DFT results

- Ru$_5$ZnSi$_4$ in R$\bar{3}$m: DFT-r2SCAN D$_{calc}$ 9.09 g/cc, decomposition energy (negative if stable) -13 meV atom⁻¹, E$_{coh}$ 5.75 eV/atom, density of states at the Fermi level 0.25 per eV per atom